Computed values

According to DFT (LDA), ordered Hf₀.₅Zr₀.₅N (Pm, No. 6) (remark: doubtful: it includes the strain energy of another functional's geometry) has a formation energy per atom of -2.2 eV/atom.